Computed values

* tetragonal GeNiPd (P4/nmm, #129): HSE06 average DOS within approximately ±0.4 eV of the Fermi level 0.139 states/eV per atom
* tetragonal AgPdSc (I4mm, #107), cobalt substituting for palladium, 1/9 substitution: r2SCAN+rVV10 average DOS within approximately ±0.4 eV of the Fermi level 0.511 states/eV per atom, spin polarisation near the Fermi level -1.21 %, total magnetic moment per cell 1.644 Bohr magnetons, highest spin moment of any atom 1.877 Bohr magnetons
* TaO2 (P21/c): PBEsol average DOS within approximately ±0.4 eV of the Fermi level 0.147 states/eV per atom
* Ti2Pt2S3Se5 (Pm), neutral S vacancy (site 1 of 3), 24-atom cell: BEEF-vdW average DOS within approximately ±0.4 eV of the Fermi level 0.391 states/eV per atom
* orthorhombic Ba$_{2}$CuO$_{3}$ (Immm, #71), platinum substituting for copper, 1/5 substitution: LDA average DOS within approximately ±0.4 eV of the Fermi level 0.182 states/eV per atom
* TaVAl (Imma): HSE06 average DOS within approximately ±0.4 eV of the Fermi level 0.560 states/eV per atom
* monoclinic Ba$_{4}$Br$_{2}$PdPt (P2/m, #10), neutral missing barium atom (next to 3 Br, 1 Pd and 2 Pt), 32-atom host supercell: r2SCAN+SOC average DOS within approximately ±0.4 eV of the Fermi level 0.505 states/eV per atom
* C11b AlCr$_{2}$ (I4/mmm, #139), indium substituting for aluminum, 1/9 substitution: PBEsol (remark: doubtful: the average over energy may be far from the value at the Fermi level itself, and can even change the other way) average DOS within approximately ±0.4 eV of the Fermi level 0.783 states/eV per atom
* Mn3FeP2 (Pm): r2SCAN+rVV10 (remark: doubtful: the run may have ended in a false, metastable or unconverged electronic or spin state) average DOS within approximately ±0.4 eV of the Fermi level 0.560 states/eV per atom, spin polarisation near the Fermi level -0.61 %
* W2Ir9Ni (P4/mmm): r2SCAN average DOS within approximately ±0.4 eV of the Fermi level 0.694 states/eV per atom
* tetragonal Al$_{4}$Cu$_{2}$NiPt (P4/mmm, #123): optB88-vdW average DOS within approximately ±0.4 eV of the Fermi level 0.233 states/eV per atom
* monoclinic Al$_{3}$Mo$_{5}$ (C2/c, #15), chromium substituting for molybdenum (14-fold site), 1/20 substitution: BEEF-vdW average DOS within approximately ±0.4 eV of the Fermi level 0.637 states/eV per atom
* L12 Ni3Fe (Pm-3m), Ga substituting for Ni, 1 in 24: r2SCAN average DOS within approximately ±0.4 eV of the Fermi level 0.643 states/eV per atom, spin polarisation near the Fermi level -56.43 %, total magnetic moment per cell 40.64 Bohr magnetons, highest spin moment of any atom 3.214 Bohr magnetons
* hexagonal AsRhSr (P6$_{3}$/mmc, #194), yttrium substituting for strontium, 1/8 substitution: r2SCAN+SOC average DOS within approximately ±0.4 eV of the Fermi level 0.733 states/eV per atom
* hexagonal Mg$_{14}$NiZr (P-6m2, #187), neutral missing magnesium atom (next to 12 Mg), 32-atom host supercell: optPBE-vdW average DOS within approximately ±0.4 eV of the Fermi level 0.549 states/eV per atom
* hexagonal GeN$_{2}$SiV$_{4}$ (P-6m2, #187), gallium substituting for germanium, 1/4 substitution: TM (remark: doubtful: the cell isn't fully relaxed) average DOS within approximately ±0.4 eV of the Fermi level 0.780 states/eV per atom
* rock-salt CTa (Fm-3m, #225), neutral oxygen at an interstitial site, 32-atom host supercell: PBEsol average DOS within approximately ±0.4 eV of the Fermi level 0.295 states/eV per atom
* 1T-S$_{2}$V, titanium substituting for vanadium, 1/9 substitution: rVV10 average DOS within approximately ±0.4 eV of the Fermi level 0.597 states/eV per atom, spin polarisation near the Fermi level 20.08 %, total magnetic moment per cell 5.631 Bohr magnetons, highest spin moment of any atom 0.690 Bohr magnetons
* C40 Si$_{2}$Ti: r2SCAN-L average DOS within approximately ±0.4 eV of the Fermi level 0.415 states/eV per atom
* monoclinic In$_{3}$Y$_{5}$ (C2/c, #15), hafnium substituting for yttrium (6-fold site), 1/20 substitution: HSE06 (remark: doubtful: the average over energy may be far from the value at the Fermi level itself, and can even change the other way) average DOS within approximately ±0.4 eV of the Fermi level 0.617 states/eV per atom
* Ti4MnRh3 (P4/mmm), Ru substituting for Rh (next to 1 Mn, 5 Rh and 8 Ti), 1 in 12: HSEsol (remark: doubtful: the cells may differ in a second way, such as a distortion that only some of them made, so their differences needn't come from the stated change) average DOS within approximately ±0.4 eV of the Fermi level 0.585 states/eV per atom
* monoclinic Co$_{5}$Fe$_{2}$Ni$_{4}$Pd (C2/m, #12): HSE06 (remark: doubtful: the cells may be in different spin or electronic states, so their differences needn't come from the stated change) average DOS within approximately ±0.4 eV of the Fermi level 0.277 states/eV per atom, spin polarisation near the Fermi level -24.18 %
* orthorhombic Pd$_{2}$Ta (Immm, #71), chromium substituting for palladium, 1/18 substitution: r2SCAN (remark: doubtful) average DOS within approximately ±0.4 eV of the Fermi level 0.579 states/eV per atom, total magnetic moment per cell 4.117 Bohr magnetons, highest spin moment of any atom 3.538 Bohr magnetons
* BaHf4S8 (R-3m): r2SCAN average DOS within approximately ±0.4 eV of the Fermi level 0.333 states/eV per atom
* tetragonal Pt$_{5}$Zr$_{3}$ (P4/mmm, #123): optPBE-vdW average DOS within approximately ±0.4 eV of the Fermi level 0.472 states/eV per atom
* monoclinic Ba$_{3}$Cu$_{2}$Si$_{4}$ (C2/m, #12), neutral missing silicon atom (next to 2 Cu and 1 Si), 27-atom host supercell: r2SCAN average DOS within approximately ±0.4 eV of the Fermi level 0.483 states/eV per atom
* triclinic AlBIn$_{2}$Sb$_{4}$ (P1, #1), neutral missing indium atom (site 1 of 2), 32-atom host supercell: PBEsol average DOS within approximately ±0.4 eV of the Fermi level 0.253 states/eV per atom
* orthorhombic AsS$_{2}$Sc$_{4}$Se (Cmmm, #65): PBEsol average DOS within approximately ±0.4 eV of the Fermi level 0.477 states/eV per atom, mixing enthalpy with respect to Cmmm Sc$_{4}$AsSe$_{3}$ and Cmmm Sc$_{4}$AsS$_{3}$ 13.47 meV/atom
* monoclinic CaP$_{2}$Pd$_{2}$ (P2/m, #10), zirconium substituting for calcium, 1/6 substitution: r2SCAN average DOS within approximately ±0.4 eV of the Fermi level 0.387 states/eV per atom
* trigonal CGa$_{6}$Ta$_{10}$ (P-31m, #162), neutral missing tantalum atom (site 2 of 3), 34-atom host supercell: r2SCAN+D3(BJ) average DOS within approximately ±0.4 eV of the Fermi level 0.433 states/eV per atom
* cubic perovskite BaFeO$_{3}$: r2SCAN+rVV10 average DOS within approximately ±0.4 eV of the Fermi level 0.169 states/eV per atom, spin polarisation near the Fermi level 38.60 %, highest spin moment of any atom 3.404 Bohr magnetons
* cubic Ir$_{7}$Ru (Fm-3m, #225), neutral missing iridium atom (next to 12 Ir), 32-atom host supercell: optB86b-vdW average DOS within approximately ±0.4 eV of the Fermi level 0.991 states/eV per atom